Calculated properties

According to PET-OMat-S (machine-learned potential), SrPb2Te2Se in Immm has a bulk modulus of 39 GPa. At the DFT (PBEsol) level, RaSb2O6 in P-31m shows a bulk modulus of 92 GPa. In experiments on SrO (Fm-3m), the bulk modulus is 88 GPa (ultrasonics). According to vdW-DF2, rock salt strontium oxide has a bulk modulus of 83 GPa. According to PET-OMat-S (machine-learned potential), Nb4Si3 in I4/mmm has a bulk modulus of 170 GPa. At the hybrid DFT (HSE06) level, Ba2GaO4 in I4/mmm shows a bulk modulus of 93 GPa. At the DFT (r2SCAN) level, ordered Ga0.5Al0.5P0.5Sb0.5 in Pmc21 (in the unit cell of GaAlAsSb) shows a bulk modulus of 52 GPa. According to DFT (PBEsol), Mg2Co2Pb in P4/mbm has a bulk modulus of 86 GPa. At the DFT (PBEsol) level, Al7AsSb6 in I-4m2 shows a bulk modulus of 56 GPa. According to DFT (PBEsol), Cs3SeO4F in I4/mcm has a bulk modulus of 26 GPa. According to PET-OMAD-S (machine-learned potential), ScAuIn5 in P4/mmm has a bulk modulus of 65 GPa. At the SevenNet-l3i5 (machine-learned potential) level, PbZn5S4Te2 in R3 shows a bulk modulus of 49 GPa. According to BLYP, silver tantalate in Pm-3m (in the unit cell of KTaO3) has a bulk modulus of 177 GPa. According to SevenNet-0+D3(BJ) (machine-learned potential), Bi8Te3 in R-3m has a bulk modulus of 43 GPa. At the BEEF-vdW level, YPt2Ni in P4/mmm shows a bulk modulus of 142 GPa. At the MACE-MPA-0 (machine-learned potential) level, Mn2NiMg3 in P4/mmm shows a bulk modulus of 58 GPa. At the PET-OMAD-S+D3(BJ) (machine-learned potential) level, Ga2Al4As3Sb3 in P3m1 shows a bulk modulus of 60 GPa. At the optPBE-vdW level, K2LiBi in Cmcm shows a bulk modulus of 14 GPa. According to DFT (r2SCAN), KAlTe2 in I4/mcm has a bulk modulus of 21 GPa. According to DFT (r2SCAN), Mg6SnAl in P4/mmm (in the unit cell of Mg6GaAl) has a bulk modulus of 60 GPa. According to PET-OMat-S (machine-learned potential), Co2CuAl in P4/mmm has a bulk modulus of 171 GPa. At the hybrid DFT (HSE06) level, LuMgSn2 in P4/nmm shows a bulk modulus of 59 GPa. At the DFT (LDA) level, Ba2SnTe3 in P-3m1 shows a bulk modulus of 43 GPa. According to MACE-MPA-0 (machine-learned potential), Cd2HgSe3 in Imm2 has a bulk modulus of 39 GPa. At the DFT (r2SCAN) level, ordered LiLuPdSn0.5Si0.5 in R3m shows a bulk modulus of 100 GPa.